When Al₄N₂AsSb (Pmm2) is calculated with hybrid DFT (HSE06), the mean density of states in a window of roughly ±0.2 eV centred on EF is 0.136 states/eV per atom.
When Cs₂CeI₆ (P3̄m1) is calculated with SevenNet-0 (machine-learned potential), the C11 is 15.74 GPa, the C12 is 7.68 GPa, the C13 is 5.42 GPa, the C33 is 11.42 GPa and the C44 is 0.29 GPa.
When CsCdCoH₆ (P312) (under 3 GPa) is calculated with hybrid DFT (HSE06) (remark: doubtful), the electron band mass is 1.03 m₀.
We ran MN12-SX on C₄N₅Te₃ (P1̄) and found that its computed band gap is 0.00 eV.